Computed values

With transition-state theory on optB88-vdW//r2SCAN+rVV10, we obtain for (dimethylamino)trimethylsilane adsorbed on Si-CH3-terminated amorphous SiO2 (4.1 groups per nm²) (1.45 nm² supercell) (remark: not checked against measurements; one patch of a glass that a learned potential made; the slab may have a lower form) a Arrhenius activation energy of molecular desorption (250 °C) of 0.74 eV, a log10 of the rate constant of molecular desorption in s⁻¹ (150 °C) of 8.3, a log10 of the rate constant of molecular desorption in s⁻¹ (250 °C) of 10.0, a log10 of the rate constant of molecular desorption in s⁻¹ (350 °C) of 11.2 and a log10 of the rate constant of molecular desorption in s⁻¹ (450 °C) of 12.0. Calculations on a C atom (bonded to 3 H and N; one of 2 alike) of intact adsorbed 1,3-dimethylimidazol-2-ylidene on clean TiN(100) (adsorbed at a surface density of 0.86 × 10¹⁴ per cm²) with PBEsol ΔSCF on r2SCAN+rVV10 geometries (remark: not checked against measurements; the hole is probably overscreened in this small cell) yield a core-level C 1s binding-energy shift (relative to C bonded to 3 H and N in gaseous IMe, after adding the adsorbate-free surface's work function) of -1.37 eV. Calculations on the reaction Ru(tmm)(CO)3 → Ru(tmm)(CO)2* + CO (Ru(tmm)(CO)3 = tricarbonyl(trimethylenemethane)ruthenium) at a full inhibitor layer of acetylacetone (enol) (bound by Hacac + OH* → C5H7O2* + H2O; 3.3 per nm²) on amorphous HfO2 with 6.7 OH per nm² (1.19 nm² cell) with ωB97M-V//r2SCAN+rVV10 (remark: not checked against measurements; from a constrained structure, not a true saddle; one patch of a glass that a learned potential made) yield a transition-state energy (relative to the separated reactants) of 3.62 eV, an activation barrier (from the adsorbed state) of 4.23 eV and a shift of the transition-state energy by the inhibitor (inhibited less uninhibited surface, each at its best site) of 2.91 eV. With r2SCAN with HSE06 band edges, we obtain for H on O's site in alpha-quartz GeO2 (space group P3121) (remark: a further charge may be stable; this method missed its lab check) a highest stable charge of 1 e and a lowest stable charge of -1 e.